Computed values

TaMoCo3Al7 (P1), Si substituting for Al (next to 10 Al, 1 Mo and 1 Ta), 1 in 21 / MS-PBEl / density of states within about 0.4 eV of the Fermi level: 0.661 states/eV per atom
CeAgCd$_{2}$ (Fm-3m), neutral vacant Ce site (Va$_\text{Ce}$), periodic cell with 32 atoms / r2SCAN / density of states within about 0.4 eV of the Fermi level: 0.875 states/eV per atom / spin polarisation near the Fermi level: 31.12 % / net spin moment of the cell: 7.36 μB / largest spin moment on one atom: 1.000 μB
In$_{4}$NP$_{2}$As (Pmm2), S atom occupying a N lattice site (S$_\text{N}$), 1/4 substitution / SG4 / density of states within about 0.4 eV of the Fermi level: 0.117 states/eV per atom
TiNb$_{2}$Sn (P4$_{2}$/mmc), neutral Sn-on-Nb antisite defect (Sn$_\text{Nb}$), periodic cell with 32 atoms / r2SCAN+SOC (remark: doubtful: the average over energy may be far from the value at the Fermi level itself, and can even change the other way) / density of states within about 0.4 eV of the Fermi level: 0.988 states/eV per atom